A surface Hf atom (bonded to 4 O and 2 H, and to Si of the adsorbate; 0.8 Å below the adsorbate-free surface's top heavy atom) beside intact adsorbed Si2H6 on clean m-HfO2(001) (surface coverage 0.95 nm⁻²) was studied in r²SCAN on r²SCAN+rVV10 geometries (remark: the surface is metastable, as it has a lower form; at best metastable, as a reacted form is lower; a bond of the surface opens), where its Hf Bader charge (ground state) equals 2.45 e and its QTAIM charge of Hf in the presence of the core hole, including the hole's charge equals 2.53 e.